(100) AlCuRu₂ surface in Pmn2₁, 8.6 Å thick layer by PBEsol => mean nearest-neighbor separation 2.542 Å, film thickness measured between the outermost atomic centers 6.691 Å, shortest nearest-neighbor distance 2.499 Å
(101) B₂C₂Y surface in P4/mbm, 8.8 Å thick layer by PBEsol => mean nearest-neighbor separation 1.702 Å, film thickness measured between the outermost atomic centers 7.800 Å, shortest nearest-neighbor distance 1.500 Å